Calculated properties

According to r²SCAN-D4/SMD//B3LYP-D4, Ga-As bond breaking by OH⁻(aq) in GaAs modeled as a GaCl$_{2}$(H$_{2}$O)-AsH$_{2}$ cluster (3 additional explicit water molecules, 1 M etchant, hydrolysis) (remark: this method missed its lab check; in ωB97M-V/SMD it lies below a neighboring minimum, so is no barrier from that side; includes the metal's uptake of water; the metal may hold too few waters) has a ΔG of TS2 vs. separated reactants (H transfer, 25 °C) of 6.5 kJ/mol.